Computed values

Crystal & System & Theory & Remark & E$_{elec}$(products) − E$_{elec}$(reactants) [eV] & Free energy change of the reaction at 200 °C, 1 bar of each gas [eV] & Free energy change of the reaction at 300 °C, 1 bar of each gas [eV] & Free energy change of the reaction at 400 °C, 1 bar of each gas [eV] \\
\hline
reaction Rh(acac)3(g) + 3/2 CH3OH(g) → Rh(s) + 3 Hacac(g) + 3/2 HCHO(g) & Hacac: acetylacetone (enol), acac: acetylacetonate & rev-vdW-DF2 & this method missed its lab check, putting depositions too far uphill & 0.92 & -1.08 & -1.44 & -1.79 \\
reaction Ir(MeCp)(cod)(g) + 9/2 CH3CH(CH3)OH(g) → Ir(s) + 9/2 CH3C(CH3)O(g) + 7 C2H4(g) & cod: 1,5-cyclooctadiene & RPBE//rev-vdW-DF2 & this method missed its lab check, putting depositions too far uphill & 2.78 & -3.35 & -4.47 & -5.59 \\
the reaction Ru(tmm)(CO)3(g) + 3 H2(g) → Ru(s) + C2H4(g) + 3 CO(g) + 2 CH4(g) & tmm: trimethylenemethane & optB88-vdW//rev-vdW-DF2 & this method missed its lab check, putting depositions too far uphill & 0.27 & -1.17 & -1.52 & -1.85 \\
reaction Mo(acac)3(g) + 3/2 H2(g) → Mo(s) + 3 CH3CCC(CH3)O(g) + 3 H2O(g) & acac: acetylacetonate & RPBE//rev-vdW-DF2 & this method missed its lab check, putting depositions too far uphill & 5.34 & 1.72 & 0.97 & 0.23 \\